At the r2SCAN meta-GGA level, Co₃(C₄O₄)₂(OH)₂ in C2/m, no. 12 shows an enthalpy of formation of -0.74 eV/atom.

At the r2SCAN meta-GGA level, CaScAuSn in F-43m, no. 216 shows a CIELAB lightness L* of 75, a color coordinate a* of -4, a CIELAB b* (+ yellow, − blue) of -1 and a chroma C* of 4.

At the r2SCAN meta-GGA level, Mg₄Pd₃In in P4/mmm, no. 123 shows a modulus of rigidity (G) of 30.9 GPa, a Young's modulus (Y) of 82.6 GPa, a ν of 0.34, a volumetric mass density of 6.44 g/cm^3, a bulk modulus −V(∂P/∂V) of 84.1 GPa and a universal elastic anisotropy index of 4.5.

According to r²SCAN+rVV10, C₁₀H₁₁NO₄ in P-1, no. 2 has an E_above_hull of 185 meV/atom, a cohesion energy of 4.94 eV/atom and a volumetric mass density of 1.52 g/cm^3.

At the r2SCAN meta-GGA level, Sc₂Ni₄Al₃ in Cmce, no. 64 shows a plasma energy of 3.52 eV, a Fermi-surface rms average of vF of 3.52 ×10⁵ m/s, a ρλ of 14.8 ×10⁻¹⁶ Ω m², a smallest intraband plasma frequency of 2.95 eV, a plasma frequency along the direction where it is highest of 4.14 eV and a figure of merit ρλ along the optimal transport axis of 11.2 ×10⁻¹⁶ Ω m².

At the r²SCAN+rVV10 level, Tb(HSeO₃)(SeO₃)·2H₂O in P2₁2₁2₁, no. 19 shows an in-plane electron effective mass of 5.3 m_0, a density-of-states mass of conduction electrons of 7.5 m_0, a CB effective density of states at 300 K of 5.2e+20 cm^-3, an energy separation to the next conduction band of 0.00 eV, a mh* of 6.5 m_0 and an in-plane hole effective mass of 4.5 m_0.

According to r2SCAN meta-GGA, CaLaMg₂In₂ in P-3m1, no. 164 has a real part of the dielectric function at 633 nm of -0.10 and an imaginary part of the dielectric function at 633 nm of 16.

According to HSE06 hybrid DFT, KLi2AsSe4 in I-42m has a computed minimum direct band gap of 1.79 eV and a computed Eg^SOC of 1.75 eV.

According to r2SCAN meta-GGA, Y₁₂Ni₅Zn in Immm, no. 71 has a single-crystal elastic constant C44 of 26.3 GPa, a single-crystal elastic constant C55 of 22.5 GPa and a single-crystal elastic constant C66 of 20.8 GPa.

At the r²SCAN+U+rVV10 level, Tl2AgMnBr6 in C2/m shows an enthalpy of formation of -0.85 eV/atom.

According to r²SCAN+rVV10, Ca₃La₂YTe₆ in C2/m, no. 12 has an average Bader charge of Ca of 1.43 e, an average Bader charge of La of 1.50 e, an average Bader charge of Y of 1.74 e and an average Bader charge of Te of -1.50 e.

According to r²SCAN+U, KBa2V2F11 in C2/m has a density-of-states mass of conduction electrons of 15 m_0, a CB effective density of states at 300 K of 1.5e+21 cm^-3, an energy separation to the next conduction band of the same spin of 1.23 eV, a density of states effective mass of holes of 50 m_0, an effective density of states for holes at T = 300 K of 8.9e+21 cm^-3 and an energy separation to the next valence band of the same spin of 0.00 eV.